Calculated properties

Ru₅Nb₄Zr [P4/mmm] was studied in r2SCAN, where its heat of formation equals -0.31 eV atom⁻¹.

MgCs₂H₄ [Pnma] was studied in r2SCAN, where its Mg-site V_zz equals 0.37 ×10²¹ V/m², its Mg quadrupolar asymmetry parameter η_Q equals 0.37, its Mg quadrupolar coupling magnitude equals 1.80 MHz and its highest nuclear quadrupole resonance frequency of magnesium equals 0.526 MHz.

Rh₄Cu₃SrO₁₂ [Im-3] was studied in r²SCAN+U, where its copper 3d occupation number per atom equals 9.2, its occupied Cu 3d band center relative to the Fermi level equals -3.66 eV, its rhodium 4d occupation number per atom equals 7.0, its occupied Rh 4d band center relative to the Fermi level equals -3.45 eV, its oxygen 2p occupation number per atom equals 4.9 and its occupied O 2p band center relative to the Fermi level equals -4.00 eV.

Pb₂RbP₅O₁₅ [Pc] was studied in HSE06, where its computed band gap equals 5.78 eV.